YTi3Pd12 (space group P4/mmm), neutral Pd-on-Ti antisite (site 1 of 2), 32-atom cell
functional: DFT-PBEsol
density of states within about 0.4 eV of the Fermi energy: 0.611 states/eV per atom